At the PBEsol level, Au3Ir4Pd3 (Pmmm) ((1+1) SL) shows an average distance from Au to its 12 nearest neighbors of 2.788 Å.